DFT results

| compound | case | functional | remark | result |
|---|---|---|---|---|
| rutile TiO2 with 2 Al for Ti and 1 O vacancy in 16 formula units | lowest arrangement found, (110) film at -2% biaxial strain, space group Fmm2, the ideal rutile cell's axes a ≤ b | PBEsol | the same calculation in r2SCAN+rVV10 missed its lab check; the rutile cell can't hold a distortion that may lower it; for one orientation of the dopants; r2SCAN+rVV10 missed a lab check of how strain shifts anatase's soft mode; undoped rutile TiO2 comes out much too soft | frequency of the a-polarised soft phonon 236 cm^-1; soft-mode frequency (E ∥ b) 236 cm^-1; soft phonon frequency for polarization along c 75 cm^-1; soft-mode fraction of the ionic dielectric constant along a 0.11; Δε_soft/ε_ion along b 0.11; fractional soft-mode contribution to ε_ion along c 0.53 |
| gas-phase IrO₂Br fragmenting into IrOBr and atomic oxygen | - | B2GP-PLYP-D3(BJ)//ωB97X-D3(BJ) | not checked against measurements | bond dissociation energy D_0 5.22 eV |
| dried a-SiO₂ with strained, exposed Si sites and 1.4 free OH/nm² | B2H6 adsorbed, 1.45 nm² periodic slab model | transition-state theory on rev-vdW-DF2//r²SCAN+rVV10 | not checked against measurements; one patch of a glass that a learned potential made; the slab has a lower form | Arrhenius activation energy E_a,des for desorption of the intact molecule, T = 250 °C 0.28 eV; log10 k_des (k_des in s⁻¹) for desorption of the intact molecule at 150 °C 11.0; log10 k_des (k_des in s⁻¹) for desorption of the intact molecule at 250 °C 11.7; log10 k_des (k_des in s⁻¹) for desorption of the intact molecule at 350 °C 12.1; log10 k_des (k_des in s⁻¹) for desorption of the intact molecule at 450 °C 12.4 |
| CF4 adsorbed on bare Cu(111) | coverage 1.14 per nm², intact | rev-vdW-DF2 | the same calculation in r2SCAN+rVV10 missed its lab check | adsorption energy E_ads (negative = exothermic) -0.14 eV |
| plasma-free ALD of Rh metal on Rh(211) with [RhCl(CO)₂]2 and O₂ | doses: 10 Pa for 2 s then 100 Pa for 10 s, with 5 s purges | a mean-field microkinetic model on r²SCAN+rVV10//rev-vdW-DF2 (worse than guessing on published processes) | this model missed its lab check; every site acts as a step edge in the model; the model has no sink for the precursor's carbon, so any that stays limits growth; saturation is unsure, as dense layers rebuild the surface; the slab's lower magnetic state isn't used; unlimited, CVD-like growth from an endless supply of gas | net Rh GPC at 300 °C 18 atoms/nm²; net Rh GPC at 400 °C 750 atoms/nm² |
| amorphous HfAl₂O₅ with one added Mo atom | q = +1, average of the lowest-energy sites of the cells | r2SCAN | this method missed its lab check; a learned potential made the glass; charge or spin leaves the guest in some cells | distance from Mo to its nearest neighbor 2.12 Å |
| an extra H atom in amorphous Ir45Ta55 | in one cell, at the highest saddle of the easiest endless path, with nearby atoms Ir 1.68, Ta 1.88, Ta 1.91 Å away | r2SCAN | a learned potential made the glass | imaginary vibrational frequency of H in the fixed host (lowest of three modes) 621 cm⁻¹; vibrational wavenumber of H in the frozen host (intermediate of three modes) 1550 cm^-1; ω_max of the three H vibrational modes in the frozen-host approximation 1799 cm^-1 |
| amorphous In-Ga-Zn-O (In:Ga:Zn = 2:3:1) | Ga atom (neighbours O at 1.80, 1.85, 1.90 and 1.92 Å; nearest metal Ga at 2.65 Å; 1.84 Å from the defect) at an O vacancy (charge +1; the missing O was bonded to 2 Ga and 1 Zn; nearest metals Ga at 1.8 Å, Zn at 2.1 Å, Ga at 2.2 Å, Zn at 2.8 Å and Ga at 3.2 Å) | r2SCAN | not checked against measurements; a learned potential made the glass; it may ionize in a larger cell; this method's Ga and In couplings were 30 to 70% too small in two measured radicals; the isotropic part lacks core polarization; this form is never the stable one in HSE06 | isotropic component of the ⁶⁹Ga hyperfine coupling tensor 82.5 MHz; smallest-magnitude principal value of the ⁶⁹Ga hyperfine tensor 78.2 MHz; gallium-69 principal hyperfine parameter A of intermediate magnitude 79.2 MHz; ⁶⁹Ga hyperfine tensor eigenvalue of greatest magnitude 90.1 MHz |
| HCl-covered Si(111):H (one H atop each top-layer Si atom, 2.6 adsorbed HCl per nm²) | in-plane supercell area: 1.15 nm2 | r²SCAN+rVV10 | a rebuilt layer, which a real surface needn't reach | mean Bader charge of lifted surface Si bonded to 3 Cl from the added atoms, before modification 0.67 e; mean Bader charge after the modification, lifted surface Si bonded to 3 Cl of the added atoms 1.86 e |
| merenskyite (palladium ditelluride) | r²SCAN geometry | HSE06 | without dispersion, so weakly bound layers or chains may lie too far apart | a-axis ρ₀λ figure of merit in the constant-mean-free-path approximation 14.3 ×10⁻¹⁶ Ω m²; ρ₀λ product along c (constant mean free path approximation) 16.0 ×10⁻¹⁶ Ω m²; ρλ product (constant mean free path, from the direction-averaged conductivity) 14.9 ×10⁻¹⁶ Ω m² |
| gas-phase dissociation RuCpEt⁻ → RuCp⁻ + C2H5 | - | ωB97M-V//ωB97X-D3(BJ) | not checked against measurements; a ground state's spin is unsure | ΔE of dissociation at 0 K 2.99 eV |
| free pair of neutral nitrogen and cobalt atoms | lowest potential curve found, separated-atom asymptote set to zero | scalar-relativistic Hartree-Fock | not checked against measurements | interaction energy at a separation of 0.125 Å 9232.2 eV; interaction energy at a separation of 0.15 Å 6696.1 eV; interaction energy at a separation of 0.2 Å 3805.3 eV; interaction energy at a separation of 0.25 Å 2342.4 eV; interaction energy at a separation of 0.3 Å 1543.8 eV; interaction energy at a separation of 0.35 Å 1073.1 eV |